rhodium at the Σ5 (310)[001] symmetric tilt grain boundary in bcc molybdenum, most stable site, one solute atom per 0.78 nm²
functional: r²SCAN
shortest Rh-Mo distance from the solute: 2.51 Å
Bader charge of the Rh solute: -0.94 e
Voronoi volume of the Rh solute: 16.4 Å³